Calculated properties

At the r²SCAN+SOC level, a neutral Zn vacancy defect (site 1 of 7) in Au3Zn13 intermetallic (space group Amm2, #38) (32 atoms per supercell) shows a D(E) averaged from about 0.4 eV below to about 0.4 eV above EF of 0.272 states/eV per atom.